Simulation summary

amorphous Ga2O3, Ga atom (bonded to 4 O; 3.16 Å from the defect) at interstitial H (charge -1; as H on metal; nearest metals Ga at 1.5 Å, Ga at 2.4 Å, Ga at 3.1 Å, Ga at 3.2 Å and Ga at 3.3 Å) / DFT-r2SCAN (remark: not checked against measurements; a learned potential made the glass; usually not the lowest form at this charge; without the cell's charged background, about 0.2 eV higher per unit of positive charge; with the core hole its sign may differ) / initial-state Ga 1s binding-energy shift (relative to its element's mean in the defect-free film): 0.12 eV / initial-state Ga 1s binding-energy shift (relative to the same atom without the defect): -0.19 eV
amorphous In-Ga-Zn oxide (In:Ga:Zn = 3:1:1), O atom (neighbours Zn at 1.91 Å (which has 4 O), Zn at 1.97 Å (3 O), In at 2.04 Å (4 O); 2.39 Å from the defect) at an O vacancy (charge 0; the missing O was bonded to 2 In and 2 Zn; nearest metals Zn at 1.6 Å, Zn at 1.8 Å, In at 1.8 Å, In at 2.5 Å and Zn at 3.7 Å), 1 eV broadening, energy scale calibrated to ZnO's measured peak / LAK with a full core hole on r2SCAN geometries (remark: not checked against measurements; a learned potential made the glass) / peak cross-section of the O K-edge absorption (1st of 3 peaks): 0.53 Mb / peak cross-section of the O K-edge absorption (2nd of 3 peaks): 0.64 Mb / peak cross-section of the O K-edge absorption (3rd of 3 peaks): 0.86 Mb
gaseous InMe2(CH2Ph), name: (benzyl)dimethylindium / binary-encounter-Bethe (BEB) theory on G0W0 levels//ωB97X-D3(BJ) (remark: not checked against measurements) / total electron-impact ionization cross section at 50 eV: 27.4 Å² / total electron-impact ionization cross section at 70 eV: 28.7 Å² / total electron-impact ionization cross section at 100 eV: 27.7 Å² / total electron-impact ionization cross section at 200 eV: 21.9 Å² / total electron-impact ionization cross section at 500 eV: 12.9 Å² / total electron-impact ionization cross section at 1000 eV: 7.83 Å²
non-crystalline In-Ga oxide of metal composition In:Ga = 1:5, In atom (neighbours O at 2.07, 2.09, 2.16, 2.26, 2.27 and 2.36 Å; nearest metal Ga at 2.91 Å), quenched sample no. 3, free of defects / LAK ΔSCF on r2SCAN geometries (remark: not checked against measurements; a learned potential made the glass) / core-level In 3d binding-energy shift (relative to its element's mean in the defect-free film): -0.12 eV